First-principles data

Q: What does LAK on r2SCAN geometries give for a Ga atom (bonded to 4 O at 1.83 to 1.87 Å) in amorphous InGaO_x (In/Ga = 1/2) (pristine structure from quench run 8) (remark: such values missed their lab check; a learned potential made the glass)?
A: The ⁷¹Ga quadrupolar coupling constant C_Q is -12.0 MHz.

Task: estimate the HISS result for an Al vacancy near the interface of SiO2 on the polar faces of Al0.25Ga0.75N (5.9 Å into the Al0.25Ga0.75N from interface 1, the metal face, (0001), of Al0.25Ga0.75N against SiO2, at a site bonded to 4 N) (remark: one site in one model; the defect moves or rebonds away from this site; not converged with the cell's size; an unsure charge correction; a broken-symmetry spin state; the same calculation in HSE06 missed its lab check).
Answer: thermodynamic charge-state transition energy (+3/0) from the valence band top of Al₀.₂₅Ga₀.₇₅N 1.16 eV

Q: What does HISS give for the N_O–Ta_Hf complex in baddeleyite-type HfO₂ (O site, CN = 3 (Hf), d_avg = 2.08 Å, M = 0 μB (q = +2), 1 μB (q = +1)) (remark: one charge is never the lowest (negative U); a lower electronic state was found; the carrier changes its orbital on the way; one vibration describes it poorly; such barriers missed their lab check, and real ones can be far lower)?
A: The Marcus-theory energy barrier to electron capture, initial charge +2 is 0.17 eV.

Q: What does r2SCAN on HSE06 geometries give for La on Zr's site next to N on O's site in HfZrO4 (space group Pc) (polar orthorhombic phase, Hf and Zr in alternate (001) planes, charge +1, spin 1/2, on the O site with 2 Hf and 2 Zr at a mean 2.19 Å, about C1 symmetry, nucleus: O with 2 Zr at 2.12 to 2.27 Å and 2 Hf at 2.13 to 2.36 Å, 2.67 Å from the atom with the most spin)?
A: The ¹⁷O quadrupole coupling constant is -1.22 MHz and the net unpaired spin inside the atomic Voronoi polyhedron is 0.015 electrons.